[r2SCAN meta-GGA] Zn2Ca3SrN4 [Amm2, orthorhombic], biaxial ε∥ = +1.5%, (001) plane: direction-averaged hole mass mh (harmonic mean) = 0.813 m_0, strain-induced change in total energy = 3.511 meV atom⁻¹, mean biaxial stress (tension positive) = 2.269 GPa
[DFT (PBE)] CSi2O6 [C222, orthorhombic] (remark: doubtful): direction-averaged hole mass mh (harmonic mean) = 2.479 m_0